First-principles data

the reaction SiBrN(CH3)2* → N(CH3)2* + SiBr* on Si-terminated TiSi(210) (axes b < c < a) by optB88-vdW//rev-vdW-DF2 (remark: the same calculation in rev-vdW-DF2 missed its lab check) => activation barrier from the adsorbed reactant 0.85 eV
the reaction CH2C(CH2)NCCH2* → CH2C(CH2)N* + CH2C* on Al-terminated θ-CuAl2(001) by r²SCAN+rVV10//rev-vdW-DF2 (remark: the same calculation in rev-vdW-DF2 missed its lab check; the surface itself rearranges) => activation barrier from the adsorbed reactant 1.37 eV
*BF₃ → *BF₂ + *F over Ru(0001) by r²SCAN+rVV10//rev-vdW-DF2 (remark: the same calculation in rev-vdW-DF2 missed its lab check) => activation barrier from the adsorbed reactant 0.57 eV, energy of the transition state relative to the gas-phase reactant 0.25 eV
the reaction AlH2* → AlH* + H* on Al/Ni-terminated NiAl(110) by rev-vdW-DF2 (remark: this method missed its lab check) => activation barrier from the adsorbed reactant 0.10 eV
the reaction CH2CH* → C2H2* + H* on Si-terminated C54-TiSi2(111) by RPBE//rev-vdW-DF2 => activation barrier from the adsorbed reactant 0.73 eV
reaction RuO4* → RuO3* + O* on Al-terminated RuAl(100) precovered with 4.7 C2H5 per nm², 1.07 nm² cell by optB88-vdW//rev-vdW-DF2 (remark: the same calculation in rev-vdW-DF2 missed its lab check on clean surfaces' barriers; the layer rearranges into a higher form than its reference, and a lower one may exist; only an estimate, as no saddle converged) => activation barrier from the adsorbed reactant 0.18 eV, energy of the transition state relative to the gas-phase reactant -6.30 eV, energy of the transition state less that on the clean surface, both relative to the gas 1.28 eV
COOH_ads → CO_ads + OH_ads on ScSi(010) (Sc/Si-term., c < a < b) by rev-vdW-DF2 (remark: this method missed its lab check; the program warned about an electronic state; the saddle is mainly another motion than the bond's breaking) => activation barrier from the adsorbed reactant 0.33 eV
dissociation step P2* → 2P* on the silicon-terminated (011) surface of IrSi (indexed with b < a < c) by optB88-vdW//rev-vdW-DF2 (remark: the same calculation in rev-vdW-DF2 missed its lab check) => activation barrier from the adsorbed reactant 0.89 eV
reaction SiH2Cl2* → SiHCl2* + H* on Si-terminated ZrSi2(021) (axes c < a < b) by r²SCAN+rVV10//rev-vdW-DF2 (remark: the same calculation in rev-vdW-DF2 missed its lab check) => activation barrier from the adsorbed reactant 0.11 eV, energy of the transition state relative to the gas-phase reactant -0.35 eV
the reaction CHCHCHC* → CCHCHC* + H* on Ni(111) by optB88-vdW//rev-vdW-DF2 (remark: the same calculation in rev-vdW-DF2 missed its lab check) => activation barrier from the adsorbed reactant 0.57 eV
the reaction BH3* → BH2* + H* on Mo(110) precovered with 10.7 F per nm², 1.12 nm² cell by rev-vdW-DF2 (remark: this method missed its lab check on clean surfaces' barriers; the layer rearranges into a higher form than its reference, and a lower one may exist; the layer has a lower arrangement that the search missed) => activation barrier from the adsorbed reactant 0.15 eV, reverse activation barrier from the separately adsorbed products 0.46 eV
reaction CO* → C* + O* on Ni/Si-terminated NiSi(010) (axes b < a < c) by RPBE//rev-vdW-DF2 => activation barrier from the adsorbed reactant 1.45 eV, energy of the transition state relative to the gas-phase reactant 0.59 eV
dissociation of adsorbed CH₂NH into adsorbed CH₂ and NH on the Si-terminated NiSi₂(111) surface by rev-vdW-DF2 (remark: this method missed its lab check) => activation barrier from the adsorbed reactant 1.55 eV, energy of the transition state relative to the gas-phase reactant 0.13 eV
Rh(CH₂CHCCH₂)* → Rh* + CH₂CHCCH₂* on the Rh(211) surface by rev-vdW-DF2 (remark: this method missed its lab check) => activation barrier from the adsorbed reactant 0.40 eV
Ti(CH₃C(CH₃)O)* → Ti* + CH₃C(CH₃)O* on the Al-terminated Al₃Ti(110) surface by RPBE//rev-vdW-DF2 => activation barrier from the adsorbed reactant 1.55 eV
*CH₂CHCHCHO → *CH₂CHCHCO + *H over Ir(211) by rev-vdW-DF2 (remark: this method missed its lab check) => activation barrier from the adsorbed reactant 0.78 eV
CF₃C(O)₂CHC(O)CF(O)O* → CF₃C(O)₂CHCO* + OCFO* on Cu(111) by optB88-vdW//rev-vdW-DF2 (remark: the same calculation in rev-vdW-DF2 missed its lab check) => activation barrier from the adsorbed reactant 0.50 eV
the reaction CH3C* → CH3* + C* on Al/Rh-terminated RhAl(110) by optB88-vdW//rev-vdW-DF2 (remark: the same calculation in rev-vdW-DF2 missed its lab check) => activation barrier from the adsorbed reactant 1.92 eV
elementary step CH₂CHCH₂NC* → CH₂CHCHNC* + H* on the Ni-terminated (100) surface of δ-Ni₂Si (axes b < a < c) by optB88-vdW//rev-vdW-DF2 (remark: the same calculation in rev-vdW-DF2 missed its lab check) => activation barrier from the adsorbed reactant 0.98 eV
the reaction Ir(EtCp)(cod)* → Ir(cyclo[CH2CH2CHCHCH2CHCHCH])(EtCp)* + H* on Al/Ir-terminated IrAl(110), cod: 1,5-cyclooctadiene by rev-vdW-DF2 (remark: this method missed its lab check) => activation barrier from the adsorbed reactant 0.48 eV, energy of the transition state relative to the gas-phase reactant -0.49 eV
the reaction Rh(Me-amd)* → Rh* + Me-amd* on Si-terminated MnP-type RhSi(011) (axes b < a < c), Me-amd: N,N'-dimethylacetamidinate by r²SCAN+rVV10//rev-vdW-DF2 (remark: the same calculation in rev-vdW-DF2 missed its lab check) => activation barrier from the adsorbed reactant 0.75 eV
amidinate ligand loss (Al(Me-amd)I* → AlI* + Me-amd*) on the Al/Co termination of CoAl(110), Me-amd: N,N'-dimethylacetamidinate by rev-vdW-DF2 (remark: this method missed its lab check; a bond is so stretched that an adsorbate may be little more than its pieces; the barrier may be far too high, as the path may not begin at the reactant's lowest pose) => activation barrier from the adsorbed reactant 0.95 eV
the reaction cyclo[CH(SiH3)CHCHCHCH]* → (Cp)* + SiH3* on Si-terminated PtSi(011) (axes b < a < c) by r²SCAN+rVV10//rev-vdW-DF2 (remark: the same calculation in rev-vdW-DF2 missed its lab check) => activation barrier from the adsorbed reactant 1.70 eV, energy of the transition state relative to the gas-phase reactant -0.68 eV
reaction TaCpN* → TaN* + (Cp)* on N-terminated ε-TaN(10-11) by optB88-vdW//rev-vdW-DF2 (remark: the same calculation in rev-vdW-DF2 missed its lab check) => activation barrier from the adsorbed reactant 2.41 eV